First-principles data

- ZrO2 with the monoclinic P21/c structure and dual cation substitution by Sc (12.5%) and Nb (12.5%), no applied stress, one SQS realization with cell contents Zr24Sc4Nb4O64: r2SCAN+rVV10 effective coordination number (ECN) of Sc 6.4, average bond distance of Sc to its bonded neighbors 2.143 angstrom, effective coordination number (ECN) of Zr 6.7, average bond distance of Zr to its bonded neighbors 2.137 angstrom, effective coordination number (ECN) of Nb 6.4, average bond distance of Nb to its bonded neighbors 2.040 angstrom
- monoclinic (P21/c) ZrO2 with Sc on 12.5% of the cation sites and Ta on 12.5% of the cation sites, stress-free, one quasi-random Zr24Sc4Ta4O64 cell: r2SCAN+rVV10 effective coordination number (ECN) of Sc 6.4, average bond distance of Sc to its bonded neighbors 2.143 angstrom, effective coordination number (ECN) of Zr 6.7, average bond distance of Zr to its bonded neighbors 2.137 angstrom, effective coordination number (ECN) of Ta 6.6, average bond distance of Ta to its bonded neighbors 2.042 angstrom
- Sc-doped rutile TiO2 with 2 Sc replacing Ti and 1 O vacancy per 8 formula units, min-energy config. found, (110) film, 0% biaxial strain, SG Imm2: r2SCAN+rVV10 (remark: not checked against measurements; for one orientation of the dopants) ECN of Sc 6, largest Sc displacement magnitude u_max from ideal positions 0.10 angstrom, largest O displacement magnitude u_max from ideal positions 0.16 angstrom
- polar orthorhombic (Pca21) HfO2 with Sc on 6.25% of the cation sites and compensating vacancies on 1.56% of the O sites, (001) film at -3% biaxial strain, one quasi-random Hf30Sc2O63 cell: r2SCAN+rVV10 effective coordination number (ECN) of Sc 6.2, average bond distance of Sc to its bonded neighbors 2.107 angstrom, effective coordination number (ECN) of Hf 6.7, average bond distance of Hf to its bonded neighbors 2.104 angstrom, effective coordination number (ECN) of O 3.4, average bond distance of O to its bonded neighbors 2.102 angstrom
- Hf0.5Zr0.5O2 + 6.25 at.% Sc (cation basis), orthorhombic Pbca, antipolar, with 1.56% of O sites empty to balance the dopant charge, Hf15Zr15Sc2O63 SQS supercell, one configuration, matched to the polar phase's (001) plane at +3% biaxial strain, own lowest-energy orientation: r2SCAN+rVV10 effective coordination number (ECN) of Sc 6.2, average bond distance of Sc to its bonded neighbors 2.167 angstrom, effective coordination number (ECN) of Hf 6.7, average bond distance of Hf to its bonded neighbors 2.151 angstrom, effective coordination number (ECN) of Zr 6.6, average bond distance of Zr to its bonded neighbors 2.163 angstrom